DFT results

Cs2(HF2)Br (P4/mmm) / the Bethe-Salpeter equation (on r2SCAN's bands) / lowest singlet exciton binding energy from the Bethe–Salpeter equation: 0.754 eV / energy offset ΔE of the lowest optically bright exciton from the lowest singlet state: 0.000 meV / total oscillator strength per unit volume of the lowest-energy bright exciton: 1.11 per nm³ / ΔEST: 46.9 meV
Rb2CuTaSe4 (Fddd) / the Bethe-Salpeter equation (on r2SCAN's bands) / lowest singlet exciton binding energy from the Bethe–Salpeter equation: 0.651 eV / energy offset ΔE of the lowest optically bright exciton from the lowest singlet state: 92 meV / energy of the first non-dark singlet exciton relative to the lowest singlet: 0.000 meV / total oscillator strength per unit volume of the lowest-energy bright exciton: 0.20 per nm³ / oscillator strength of the first bright exciton along its strongest polarization direction: 0.6 per nm³ / ΔEST: 204.2 meV
CHAsO (Pmn21) / the Bethe-Salpeter equation (on r2SCAN's bands) / lowest singlet exciton binding energy from the Bethe–Salpeter equation: 0.424 eV / energy offset ΔE of the lowest optically bright exciton from the lowest singlet state: 9 meV / total oscillator strength per unit volume of the lowest-energy bright exciton: 1.07 per nm³ / oscillator strength of the first bright exciton along its strongest polarization direction: 3.2 per nm³ / ΔEST: 44.8 meV
K2HgO2 (I4/mmm) / the Bethe-Salpeter equation (on r2SCAN's bands) / lowest singlet exciton binding energy from the Bethe–Salpeter equation: 1.457 eV / ΔEST: 416.3 meV
BaPtH4 (P2_1/c) / the Bethe-Salpeter equation (on r2SCAN's bands) / lowest singlet exciton binding energy from the Bethe–Salpeter equation: 0.522 eV / energy offset ΔE of the lowest optically bright exciton from the lowest singlet state: 0.000 meV / total oscillator strength per unit volume of the lowest-energy bright exciton: 2.60 per nm³ / oscillator strength of the first bright exciton along its strongest polarization direction: 7.8 per nm³ / ΔEST: 519.8 meV
ordered Ga0.5Al0.5Cl2 (I4_1/a) / the Bethe-Salpeter equation (on r2SCAN's bands) / lowest singlet exciton binding energy from the Bethe–Salpeter equation: 0.933 eV / energy offset ΔE of the lowest optically bright exciton from the lowest singlet state: 33 meV / energy of the first non-dark singlet exciton relative to the lowest singlet: 33 meV / total oscillator strength per unit volume of the lowest-energy bright exciton: 4.95 per nm³ / oscillator strength of the first bright exciton along its strongest polarization direction: 14.8 per nm³ / ΔEST: 1272.7 meV
NH4NO3 (Cmm2) / the Bethe-Salpeter equation (on r2SCAN's bands) / lowest singlet exciton binding energy from the Bethe–Salpeter equation: 4.182 eV / energy offset ΔE of the lowest optically bright exciton from the lowest singlet state: 2795 meV / energy of the first non-dark singlet exciton relative to the lowest singlet: 2735 meV / total oscillator strength per unit volume of the lowest-energy bright exciton: 3.92 per nm³ / oscillator strength of the first bright exciton along its strongest polarization direction: 11.8 per nm³ / ΔEST: 427.7 meV
Bi2NbO4(AsO4) (I-4) / the Bethe-Salpeter equation (on r2SCAN's bands) / lowest singlet exciton binding energy from the Bethe–Salpeter equation: 0.480 eV / energy offset ΔE of the lowest optically bright exciton from the lowest singlet state: 20 meV / total oscillator strength per unit volume of the lowest-energy bright exciton: 1.76 per nm³ / oscillator strength of the first bright exciton along its strongest polarization direction: 5.3 per nm³ / ΔEST: 168.9 meV
Cs3HgH4F (I4/mcm) / the Bethe-Salpeter equation (on r2SCAN's bands) / lowest singlet exciton binding energy from the Bethe–Salpeter equation: 0.562 eV / energy offset ΔE of the lowest optically bright exciton from the lowest singlet state: 0.000 meV / total oscillator strength per unit volume of the lowest-energy bright exciton: 1.19 per nm³ / oscillator strength of the first bright exciton along its strongest polarization direction: 3.6 per nm³ / ΔEST: 630.2 meV
Na2TiSe2S (Imm2) / the Bethe-Salpeter equation (on r2SCAN's bands) / lowest singlet exciton binding energy from the Bethe–Salpeter equation: 0.523 eV / energy offset ΔE of the lowest optically bright exciton from the lowest singlet state: 0.000 meV / energy of the first non-dark singlet exciton relative to the lowest singlet: 0.000 meV / total oscillator strength per unit volume of the lowest-energy bright exciton: 1.64 per nm³ / oscillator strength of the first bright exciton along its strongest polarization direction: 4.9 per nm³ / ΔEST: 72.5 meV
KAsS2 (C2/c) / the Bethe-Salpeter equation (on r2SCAN's bands) / lowest singlet exciton binding energy from the Bethe–Salpeter equation: 0.552 eV / ΔEST: 224.3 meV
CsLi2TlCl4 (P-4m2) / the Bethe-Salpeter equation (on r2SCAN's bands) / lowest singlet exciton binding energy from the Bethe–Salpeter equation: 0.919 eV / energy offset ΔE of the lowest optically bright exciton from the lowest singlet state: 0.000 meV / total oscillator strength per unit volume of the lowest-energy bright exciton: 3.81 per nm³ / ΔEST: 365.7 meV
BaHI (P4/nmm) / the Bethe-Salpeter equation (on r2SCAN's bands) / lowest singlet exciton binding energy from the Bethe–Salpeter equation: 0.284 eV / ΔEST: 20.6 meV
Ba3GeSi2O9 (C2/c), gap: G0W0 / the Bethe-Salpeter equation (on r2SCAN's bands) / lowest singlet exciton binding energy from the Bethe–Salpeter equation: 0.792 eV / energy offset ΔE of the lowest optically bright exciton from the lowest singlet state: 313 meV / energy of the first non-dark singlet exciton relative to the lowest singlet: 0.000 meV / total oscillator strength per unit volume of the lowest-energy bright exciton: 0.92 per nm³ / oscillator strength of the first bright exciton along its strongest polarization direction: 2.7 per nm³ / ΔEST: 390.2 meV
KPO3 (R3m), gap: G0W0 / the Bethe-Salpeter equation (on r2SCAN's bands) / lowest singlet exciton binding energy from the Bethe–Salpeter equation: 2.640 eV / energy offset ΔE of the lowest optically bright exciton from the lowest singlet state: 1733 meV / total oscillator strength per unit volume of the lowest-energy bright exciton: 1.05 per nm³ / oscillator strength of the first bright exciton along its strongest polarization direction: 1.6 per nm³ / ΔEST: 337.7 meV
PdZrCl8 (P2) / the Bethe-Salpeter equation (on r2SCAN's bands) / lowest singlet exciton binding energy from the Bethe–Salpeter equation: 1.450 eV / energy difference ΔE between the lowest bright exciton and the lowest singlet state: 861 meV / total oscillator strength per unit volume of the lowest-energy bright exciton: 0.10 per nm³ / oscillator strength of the first bright exciton along its strongest polarization direction: 0.3 per nm³ / ΔEST: 416.5 meV
CsCu3Se2 (P-3m1) / the Bethe-Salpeter equation (on r2SCAN's bands) / lowest singlet exciton binding energy from the Bethe–Salpeter equation: 0.506 eV / energy offset ΔE of the lowest optically bright exciton from the lowest singlet state: 0.000 meV / total oscillator strength per unit volume of the lowest-energy bright exciton: 3.03 per nm³ / oscillator strength of the first bright exciton along its strongest polarization direction: 4.5 per nm³ / ΔEST: 64.6 meV
Sb2O2(SO4) (P2_12_12) / the Bethe-Salpeter equation (on r2SCAN's bands) / lowest singlet exciton binding energy from the Bethe–Salpeter equation: 0.825 eV / energy offset ΔE of the lowest optically bright exciton from the lowest singlet state: 0.000 meV / energy of the first non-dark singlet exciton relative to the lowest singlet: 0.000 meV / total oscillator strength per unit volume of the lowest-energy bright exciton: 1.81 per nm³ / oscillator strength of the first bright exciton along its strongest polarization direction: 5.4 per nm³ / ΔEST: 705.1 meV
alpha-MgCl2 / the Bethe-Salpeter equation (on r2SCAN's bands) / lowest singlet exciton binding energy from the Bethe–Salpeter equation: 0.680 eV / energy offset ΔE of the lowest optically bright exciton from the lowest singlet state: 0.000 meV / total oscillator strength per unit volume of the lowest-energy bright exciton: 2.66 per nm³ / ΔEST: 231.0 meV
Na2InBr3 (Immm) / the Bethe-Salpeter equation (on r2SCAN's bands) / lowest singlet exciton binding energy from the Bethe–Salpeter equation: 0.545 eV / energy offset ΔE of the lowest optically bright exciton from the lowest singlet state: 0.000 meV / energy of the first non-dark singlet exciton relative to the lowest singlet: 0.000 meV / total oscillator strength per unit volume of the lowest-energy bright exciton: 0.60 per nm³ / oscillator strength of the first bright exciton along its strongest polarization direction: 1.8 per nm³ / ΔEST: 509.9 meV
RbBaOF (P4/mmm) / the Bethe-Salpeter equation (on r2SCAN's bands) / lowest singlet exciton binding energy from the Bethe–Salpeter equation: 0.727 eV / energy of the first non-dark singlet exciton relative to the lowest singlet: 14 meV / ΔEST: 69.6 meV
LiNbO3-type ZnTiO3 (R3c), gap: HSE06 / the Bethe-Salpeter equation (on r2SCAN's bands) / lowest singlet exciton binding energy from the Bethe–Salpeter equation: 0.615 eV / energy offset ΔE of the lowest optically bright exciton from the lowest singlet state: 101 meV / energy of the first non-dark singlet exciton relative to the lowest singlet: 0.000 meV / total oscillator strength per unit volume of the lowest-energy bright exciton: 1.25 per nm³ / oscillator strength of the first bright exciton along its strongest polarization direction: 1.9 per nm³ / ΔEST: 107.0 meV
TaNbNF7 (Ima2) / the Bethe-Salpeter equation (on r2SCAN's bands) / lowest singlet exciton binding energy from the Bethe–Salpeter equation: 1.669 eV / energy offset ΔE of the lowest optically bright exciton from the lowest singlet state: 151 meV / energy of the first non-dark singlet exciton relative to the lowest singlet: 151 meV / total oscillator strength per unit volume of the lowest-energy bright exciton: 2.56 per nm³ / oscillator strength of the first bright exciton along its strongest polarization direction: 7.7 per nm³ / ΔEST: 98.0 meV
RbTaB6O12 (R-3), gap: G0W0 / the Bethe-Salpeter equation (on r2SCAN's bands) / lowest singlet exciton binding energy from the Bethe–Salpeter equation: 2.111 eV / energy offset ΔE of the lowest optically bright exciton from the lowest singlet state: 0.000 meV / energy of the first non-dark singlet exciton relative to the lowest singlet: 0.000 meV / total oscillator strength per unit volume of the lowest-energy bright exciton: 0.21 per nm³ / oscillator strength of the first bright exciton along its strongest polarization direction: 0.3 per nm³ / ΔEST: 350.8 meV